Computed values

Compound & Symmetry & Case & Method & Computed direct gap E_g,dir [eV] & lab value \\
\hline
tetragonal Sr₂MgWO₆ & - & +0.8% strain applied along the [001] axis & HSE06@PBE & 4.878 & unstrained Sr2MgWO6 (I4/m): optical gap 3.6 eV (onset of absorption, approximate) \\
C₃Si & P-4m2 & biaxially strained by -1% in the (001) plane & GW (G0W0@PBE) & 2.772 & - \\